Simulation summary

amorphous Al₂O₃ surface with OH at an areal density of 7.2 nm⁻², surface O atom (bonded to H and Al, and to W of the adsorbate; level with the adsorbate-free surface's top heavy atom) beside intact adsorbed WOCl4, coverage 0.90 per nm²
functional: r2SCAN+rVV10
remark: one small patch, and a learned potential made the glass; the surface is metastable, as it has a lower form; a bond of the surface opens
length of the O–H bond: 0.97 Å
length of the O–Al bond: 1.81 Å
O–W bond length to the adsorbate: 2.22 Å

the gas-phase dissociative ionization e⁻ + InCl3(NH3) → InCl3⁺ + NH3 + 2 e⁻
functional: PBE0-D3(BJ)//ωB97X-D3(BJ)
remark: not checked against measurements
0 K thermochemical threshold energy: 12.05 eV

dysprosium- and fluorine-doped TiO₂ anatase (1 Dy in place of titanium and 1 F in place of oxygen in 8 formula units), lowest arrangement found, stress-free, space group Cm, the ideal anatase cell's axes a ≤ b
functional: DFT-PBEsol
remark: the same calculation in PBEsol on the r2SCAN+rVV10 structure missed its lab check; the anatase cell is probably only metastable
ε∞ along a: 5.75
optical dielectric constant along the b axis: 6.24
ε∞ along c: 5.66

Pca2_1 Hf₀.₅Zr₀.₅O₂ (011) slab in vacuum (8 cation layers), polar axis c, Hf and Zr in alternate planes, with 2 × (F⁻ added on the positive face and O replaced by F on the negative face) per 37 Å² cell, faces named by its polarization as cut
functional: r2SCAN+rVV10
remark: not checked against measurements; the film left that phase as it relaxed, and what it became depends on the search
effective coordination number CN_eff for cation plane 7, starting from the surface with positive polarization charge: 6.7
effective coordination number CN_eff for cation plane 8, starting from the surface with positive polarization charge: 5.5

aluminum antimonide (#216), glide on (111) with slip vector 1/2[1-10], in the shuffle set
functional: PBEsol on r2SCAN geometries
remark: not checked against measurements
unstable stacking fault energy γ_usf with relaxation only normal to the slip plane: 817 mJ/m²

WC-type tantalum nitride, point defect Mg_Ta
functional: DFT (r2SCAN)
remark: not checked against measurements
relaxation volume: -0.4 Å^3
on-site magnetic moment of the solute: 0.1 μB
total magnetization change on defect formation: 2.4 μB
dE_f/dε for biaxial strain in the (001) plane, tension positive: -65 meV/%
strain coefficient of the formation energy for uniaxial stress along [100], tension positive: -23 meV/%

the aqueous cleavage of the Si-N bond of SiF2-NH in the ring SiF2NH(SiH2NH)2 (a cluster model of silicon nitride) by HF, 3 further explicit waters, etchant at 1 mol/L, an alternative to the lowest path found, associative path
functional: ωB97M-V/C-PCM//B3LYP-D4
remark: this method missed its lab check; ωB97M-V's Si-N barriers are far below those from measured etch rates
Gibbs energy of activation at 25 °C taken as the largest increase from the reactants or any preceding minimum: 68.2 kJ/mol

SiO₂(101) (α-cristobalite, single SiOH: 4.9 nm⁻²), Mo atom (in CH3Cl3Mo; bonded to C and 3 Cl, and to O of the surface) of the adsorbed product of the step O-MoCl4* + AlMe3 → O-MoMeCl3* + AlMe2Cl (earlier: MoCl5 binds at O-H and loses Cl as HCl), coverage 0.61 per nm²
functional: HSE06 ΔSCF on r2SCAN+rVV10 geometries
remark: its lab check passed, but had no case like this; its calibration, in a metal, may not carry over; the product may have lower forms; about the mean of a spin-split line; functionals disagree widely; less sure for a transition metal in a compound
Mo 3d5/2 binding energy (referenced to the vacuum level of the adsorbate-free surface, calibrated to one measured line): 238.65 eV

bare Cu(111) surface, reaction [C4H9O3P]H* + Hf(NMe2)4 → [C4H9O3P]Hf(NMe2)3* + HNMe2 (Hf(NMe2)4 = tetrakis(dimethylamido)hafnium) at a full inhibitor layer of butylphosphonic acid (bound by BuPO3H2 → PC4H10O3* + ½ H2; 5.4 per nm²), 1.48 nm² cell, gas at 10 Pa
functional: transition-state theory on r2SCAN+rVV10
remark: not checked against measurements; from a constrained structure, not a true saddle; the final products' energy is unknown; with estimated vibrations
log10 of the net rate per site in s⁻¹ at 150 °C, ignoring competing reactions: -33.6
log10 of the net rate per site in s⁻¹ at 250 °C, ignoring competing reactions: -28.2
log10 of the net rate per site in s⁻¹ at 350 °C, ignoring competing reactions: -24.5

reaction MoCp(CO)2* → Mo(CO)2* + (Cp)* on Mo(110) precovered with 11.4 O per nm², 1.75 nm² cell
functional: rev-vdW-DF2
remark: this method missed its lab check on clean surfaces' barriers; the layer rearranges into a higher form than its reference, and a lower one may exist; the layer has a lower arrangement that the search missed; the barrier may be far too high, as the path may not begin at the reactant's lowest pose
Ea of the reverse step, with the products adsorbed apart as the reference: 2.26 eV

CH₃C(N)NC* → CH₃CN* + CN* on Ir(111)
functional: harmonic transition-state theory on r2SCAN+rVV10//rev-vdW-DF2
remark: the same calculation in rev-vdW-DF2 missed its lab check on barriers
log10(kf/s⁻¹) at 200 °C: 4.1
log10(kf/s⁻¹) at 300 °C: 5.9
log10(kf/s⁻¹) at 400 °C: 7.1
log10 of the reverse rate coefficient in s⁻¹ per surface site at 300 °C, for unit coverages of the reacting species: 7.3

wurtzite Al0.83Sc0.17N with In on 2.08% of the cation sites, stress-free, one quasi-random Al39Sc8InN48 cell, single domain
functional: DFT-PBEsol
remark: not checked against measurements
C11: 325 GPa
C12: 140 GPa
C13: 123 GPa
C33: 265 GPa
C44: 98 GPa